First-principles data

Crystal  Symmetry  Method  Result
CeOF2  No. 194  r2SCAN+rVV10  magnetic moment 0.00 μ_B/atom
Cs2Cu2TiS4  P42/mcm  PBE  volume 25.4 Å³/atom
RbSrAlF6  No. 216  r2SCAN  calculated density 4.15 g/cm^3; cohesive energy per atom 5.05 eV per atom
K2Pd3Se4  No. 69  HSE06  calculated E_g 1.46 eV